Task: estimate the v2-sregTM result for Mg<sub>5</sub>Au<sub>4</sub>Ge [P4/mmm, No. 123].
Answer: calculated E<sub>gap</sub> 0.00 eV

Task: estimate the HSE06 result for Au<sub>3</sub>Al<sub>2</sub> (100) [Pnma, No. 62] (17.9 Å film).
Answer: calculated E<sub>gap</sub> 0.00 eV

Task: estimate the SCAN result for Mg3Se2S [Cm].
Answer: calculated E<sub>gap</sub> 3.35 eV

Q: What does HSE06 give for K2NiF4-type Ca<sub>2</sub>SiO<sub>4</sub> (001) (17.4 Å film)?
A: The calculated E<sub>gap</sub> is 4.09 eV.

Q: What does r2SCAN give for Ru<sub>6</sub>Al<sub>5</sub>P (001) [Immm, No. 71] (6.3 Å film)?
A: The calculated E<sub>gap</sub> is 0.00 eV.

Q: What does r2SCAN+SOC give for Sc<sub>2</sub>BiS [C2/m, No. 12]?
A: The calculated E<sub>gap</sub> is 0.00 eV.

Q: What does HSEsol give for KZnSb (11-20) [P-6m2, No. 187] (4.5 Å film)?
A: The calculated E<sub>gap</sub> is 1.47 eV.

Q: What does HSE06 give for In6NP4As [R3]?
A: The calculated E<sub>gap</sub> is 0.45 eV.

Q: What does HSE06 give for Rh<sub>2</sub>CuAl<sub>8</sub> (010) [C2/m, No. 12] (20.4 Å film)?
A: The calculated E<sub>gap</sub> is 0.00 eV.

Q: What does HSE06 give for ScGeTaO<sub>6</sub> (100) [P4<sub>2</sub>nm, No. 102] (4.6 Å film)?
A: The calculated E<sub>gap</sub> is 5.40 eV.

Task: estimate the HSE06 result for TaNb<sub>2</sub>Mo<sub>3</sub> (101) [P4/mmm, No. 123] (12.1 Å film).
Answer: calculated E<sub>gap</sub> 0.00 eV

Q: What does r2SCAN give for Ti<sub>4</sub>CO (110) [I4<sub>1</sub>md, No. 109] (4.9 Å film)?
A: The calculated E<sub>gap</sub> is 0.00 eV.

Q: What does HSEsol give for Au<sub>6</sub>Cu<sub>5</sub> (001) [Immm, No. 71] (17.8 Å film)?
A: The calculated E<sub>gap</sub> is 0.00 eV.

Task: estimate the r2SCAN result for ZrBi (001) [P4/nmm, No. 129] (12.6 Å film).
Answer: calculated E<sub>gap</sub> 0.00 eV

Task: estimate the DD-r2SCANH result for Ba3AsClBr2 [P4/mmm].
Answer: calculated E<sub>gap</sub> 2.09 eV

Q: What does HSE06 give for Zr<sub>3</sub>NbC<sub>2</sub>N<sub>2</sub> (11-20) [P-6m2, No. 187] (4.8 Å film)?
A: The calculated E<sub>gap</sub> is 0.00 eV.